{"formula": "MnBe3", "sg": "P63/mmc", "xc": "r²SCAN", "net magnetic moment [μB/atom]": 0.6}
{"formula": "Li10Zn4O9", "sg": "P42/nmc", "xc": "r²SCAN", "computed band gap [eV]": 3.0}